Simulation summary

| Formula | Space group | Case | Theory | Remark | Result | lab value |
|---|---|---|---|---|---|---|
| monoclinic CGe4Si11 | Cm | H_i^×, 32-atom cell | r²SCAN | - | maximum atomic displacement in the host lattice 0.626 Å | - |
| (11-20)-oriented trigonal CMg2NTi4 surface | P-3m1 | 6.1 Å film | HSE | - | density of electronic states g(E) within roughly 0.2 eV on either side of the Fermi level 0.564 states/eV per atom | - |
| Ag3Al | - | (11-20)-cut slab, about 9 Å thick, with Au for the outermost Ag | GGA-PBEsol | - | density of electronic states g(E) within roughly 0.2 eV on either side of the Fermi level 0.309 states/eV per atom | - |
| (100)-oriented orthorhombic CoH3Lu surface | Cmcm | 5.3 Å film | HSE | - | magnetization M 0.4 μ_B/atom | - |
| monoclinic Ta5TiW6 | C2/m | Va_Ta^× (site 2 of 3), 24-atom cell | r²SCAN | - | mean radial displacement of the defect's first coordination shell (positive outward) -0.076 Å; maximum atomic displacement in the host lattice 0.081 Å | - |
| (100)-oriented tetragonal Ag2Pd5Sc surface | I4/mmm | 8.0 Å film | GGA-PBEsol | - | surface energy σ 1.7 J m⁻² | - |
| Hf2TaNbGe2 | Immm | (100) surface, 7.6 Å film | r²SCAN | - | mean distance to the closest neighbouring atom 2.733 Å; film thickness t from the outermost nuclear positions 6.129 Å; shortest interatomic distance 2.711 Å | - |
| orthorhombic InPd2SbTi2 | Fdd2 | Va_Ti^×, 24-atom cell, from the pure elements | PET-OMat-S (machine-learned potential) | - | defect formation enthalpy ΔHf 2.2 eV | - |
| IrAu2Zn5 | C2/m | neutral Au vacancy, 32-atom cell, from the pure elements | GGA-PBEsol | - | defect formation enthalpy ΔHf 0.6 eV | - |
| (100)-oriented orthorhombic AlPRu2 surface | Cmcm | 6.1 Å film | SOGGA | - | electron work function 4.5 eV | - |
| Cs2GeCl5Br | I4mm | (100) surface, 11.0 Å film | HISS | doubtful: it includes the strain energy of another functional's geometry | surface energy σ 0.1 J m⁻² | - |
| hexagonal CoNi | P-6m2 | - | DFT-LDA | - | magnetization M 1.1 μ_B/atom | Co0.5Ni0.5 (alloy, Fm-3m): saturation moment per atom 1.14 μB |